With DFT (r2SCAN), we obtain for Au$_{Hf}$ in m-HfO$_2$ (spin state with total moment 1 μB for defect charge -2 and 0 μB for defect charge -3) (remark: it has rearranged away from the named sites; one vibration describes it poorly; such values missed their lab check) a mean number of phonons emitted (Huang–Rhys factor) on relaxing in charge state -2 from the charge -3 geometry of 89, an effective phonon energy at charge -2, -2/-3 configuration coordinate of 19 meV, a mean number of phonons emitted (Huang–Rhys factor) on relaxing in charge state -3 from the charge -2 geometry of 75 and an effective phonon energy at charge -3, -2/-3 configuration coordinate of 18 meV.